Calculated properties

According to AM05, monoclinic BiGe2SbSe4Te (Cm) (remark: doubtful: it includes the strain energy of another functional's geometry) has a formation energy from the elements of -0.2 eV per atom.
According to PET-OMat-S (machine-learned potential), monoclinic Mo4S3Se4Te (Pm) (remark: doubtful: it includes the strain energy of another functional's geometry) has a formation energy from the elements of -0.7 eV per atom.